{"compound": "In2OSc4", "space_group": "I4/mmm", "system": "neutral Sc antisite on the In site, 35-atom supercell", "method": "DFT (r2SCAN)", "DOS near E_F (about ±0.4 eV) [states/eV per atom]": 0.620}
{"compound": "Ni2RuW", "space_group": "P4/mmm", "system": "Pt replacing Ru, 1 out of 8", "method": "DFT-LDA", "DOS near E_F (about ±0.4 eV) [states/eV per atom]": 0.814}
{"compound": "Ga4ScZr", "space_group": "Imm2", "system": "Ta replacing Sc, dopant: Ta, 25%", "method": "r2SCAN+SOC", "DOS near E_F (about ±0.4 eV) [states/eV per atom]": 0.290}
{"compound": "F6Fr2Hg", "space_group": "Fm-3m", "system": "neutral Fr monovacancy, 36-atom supercell", "method": "r2SCAN+SOC", "remark": "doubtful: the average over energy may be far from the value at the Fermi level itself, and can even change the other way", "DOS near E_F (about ±0.4 eV) [states/eV per atom]": 0.635}